At the r2SCAN+rVV10 level, the etch step (*Si)SiCl3 + HCl(g) → *SiH + SiCl4(g) (HCl breaking the last Si-Si back bond; once the site has reacted with 2 HCl) on Si(110), with one H on each top Si atom (1.25 nm² cell) (remark: may include the relief of strain in an etched pit) shows a change in the cell's outward dipole (after the step, with any gaseous product gone, from the surface before the step) of 0.34 e Å.

According to B3LYP-D4/C-PCM, the second transition state in the aqueous cleavage of the Si-O bond of SiF3-OGe(OH)3 (a cluster model of SiGe's oxide) by HF (3 further explicit waters, etchant at 1 mol/L, associative path; at this point: Si-O forms and H transfer) has a Si-O distance (bond to the leaving group) of 1.711 Å, a magnitude of the imaginary frequency of 73 cm-1, a Si-O distance (forming bond) of 2.858 Å and an angle between the forming bond and the bond to the leaving group of 75 degrees.

At the hybrid DFT (HSE06) level, Na substituting for Al (Na_Al) in aluminum nitride (minimum-energy configuration at every charge state) (remark: not checked against measurements) shows a lowest principal value of the elastic dipole (positive if it expands the crystal) (charge -2, Fermi level at the valence band top) of -0.7 eV, a middle principal value of the elastic dipole (positive if it expands the crystal) (charge -2, Fermi level at the valence band top) of 22.4 eV and a highest principal value of the elastic dipole (positive if it expands the crystal) (charge -2, Fermi level at the valence band top) of 22.4 eV.

According to HSE06-D3(BJ)//r2SCAN+rVV10, the reaction iPrOH → OiPr* + H* (by O-H scission; iPrOH = isopropanol) on a-Al2O3 (7.2 OH/nm²) (lateral cell area: 1.11 nm²) (remark: r2SCAN+rVV10 missed its lab check on barriers; one patch of a glass that a learned potential made; the slab has a lower form) has an activation barrier (from the adsorbed state) of 0.57 eV and a transition-state energy (relative to the separated reactants) of -0.61 eV.